{"formula": "ScPt2Si2", "sg": "P4/nmm", "case": "Sn substituting for Si (4-fold site), 1 in 16", "xc": "DFT-HSE06", "energy of substitution [eV]": 1.1}
{"formula": "orthorhombic CrPd6Zn", "sg": "Pmmm", "case": "Ni at the Zn position, 1 in 4", "xc": "DFT-r2SCAN", "remark": "doubtful", "energy of substitution [eV]": 1.5}
{"formula": "orthorhombic Ta3WIr4", "sg": "Pmmm", "case": "Ag at the Ir position (next to 4 Ir and 8 Ta), 1 in 16", "xc": "DFT-r2SCAN", "energy of substitution [eV]": 2.1}
{"formula": "cubic SrCa3Mg", "sg": "Pm-3m", "case": "In at the Mg position, 1 in 6", "xc": "r²SCAN+rVV10", "energy of substitution [eV]": -1.3}
{"formula": "SnS2", "sg": "I41/amd", "case": "Fe substituting for Sn, 1 in 8", "xc": "PET-OMat-S (machine-learned potential)", "energy of substitution [eV]": 0.4}
{"formula": "Ti3SnC", "sg": "C2/m", "case": "V substituting for Ti (site 2 of 2), 1 in 18", "xc": "r²SCAN+SOC", "remark": "doubtful: it includes the strain energy of another functional's geometry", "energy of substitution [eV]": 0.7}
{"formula": "tetragonal Ti4Pd", "sg": "I4/mmm", "case": "Nb at the Ti position (next to 1 Pd and 13 Ti), 1 in 20", "xc": "DFT-r2SCAN", "energy of substitution [eV]": -0.2}
{"formula": "rhombohedral BaRh4O8", "sg": "R-3m", "case": "S at the O position (site 1 of 2), 1 in 16", "xc": "DFT-PBEsol", "energy of substitution [eV]": 0.9}